Calculated properties

We ran a constant relaxation time in r2SCAN with spin-orbit coupling on KNbCl$_{6}$ (potassium hexachloroniobate(V)) (space group I-4, no. 82) (temperature: 600, doping: 21) and found that its thermoelectric power for 10²¹ electrons/cm³ at 600 K assuming a constant relaxation time is -197 uV/K and its Seebeck coefficient at 600 K and a hole concentration of 10²¹ cm⁻³ in the constant relaxation time approximation is 208 uV/K. We ran a constant relaxation time in r2SCAN with spin-orbit coupling on CeCu₂P₂ (space group #164) (temperature: 600, doping: 21) and found that its thermoelectric power for 10²¹ electrons/cm³ at 600 K assuming a constant relaxation time is -213 uV/K and its Seebeck coefficient at 600 K and a hole concentration of 10²¹ cm⁻³ in the constant relaxation time approximation is 215 uV/K. We ran a constant relaxation time in r2SCAN with spin-orbit coupling on Tl$_{3}$NbSe$_{4}$ (space group I-43m, no. 217) (temperature: 600, doping: 21) and found that its thermoelectric power for 10²¹ electrons/cm³ at 600 K assuming a constant relaxation time is -156 uV/K and its Seebeck coefficient at 600 K and a hole concentration of 10²¹ cm⁻³ in the constant relaxation time approximation is 127 uV/K. We ran Boltzmann transport at a constant relaxation time (r2SCAN's bands fitted to HSE06's, with spin-orbit coupling) on NaCuH2 (space group I-42d) (temperature: 600, bands: hse06, doping: 21) and found that its thermoelectric power for 10²¹ electrons/cm³ at 600 K assuming a constant relaxation time is -83 uV/K, its m*$_{cond}$ (n-type, n = 10²¹ cm⁻³, T = 600 K) is 0.51 m_0, its N$_{v}$*K* (n-type, n = 10²¹ cm⁻³, T = 600 K) is 4.8, its maximum n-type power factor at 600 K (τ = 10 fs) is 38.9 μW/(cm K²), its peak thermoelectric power factor (PF) for electrons along the most favorable axis at 600 K with a constant relaxation time of 10 fs is 47.3 μW/(cm K²) and its n-type power factor anisotropy at 600 K (best-axis peak over worst-axis value at the same doping) is 1.4. We ran Boltzmann transport at a constant relaxation time (r2SCAN's bands fitted to HSE06's, with spin-orbit coupling) on Na$_{2}$PdH$_{4}$ (space group I4/mmm, no. 139) (temperature: 600, bands: hse06, doping: 21) and found that its thermoelectric power for 10²¹ electrons/cm³ at 600 K assuming a constant relaxation time is -61 uV/K, its m*$_{cond}$ (n-type, n = 10²¹ cm⁻³, T = 600 K) is 0.51 m_0, its N$_{v}$*K* (n-type, n = 10²¹ cm⁻³, T = 600 K) is 2.9, its maximum n-type power factor at 600 K (τ = 10 fs) is 24.8 μW/(cm K²), its peak thermoelectric power factor (PF) for electrons along the most favorable axis at 600 K with a constant relaxation time of 10 fs is 25.0 μW/(cm K²) and its n-type power factor anisotropy at 600 K (best-axis peak over worst-axis value at the same doping) is 1.0.